In experiments on SrFeO3 (cubic perovskite, Pm-3m), the ordered moment is 2.7 μB (for Fe, 77 K, stoichiometric, helical order). With HSE12s, we obtain for cubic perovskite SrFeO3 (space group Pm-3m) (spins parallel) a largest local magnetic moment (spin contribution) of 3.894 Bohr magnetons. With SCAN, we obtain for RuSiZr (space group P-62m) (strained +3.6% in shear between [1-100] and [0001]) a 589 nm reflectivity of 53.35 %, a 589 nm refractive index of 4.350, an Im(ñ) at 589 nm of 2.946, a 193 nm refractive index of 1.770 and an Im(ñ) at 193 nm of 1.861.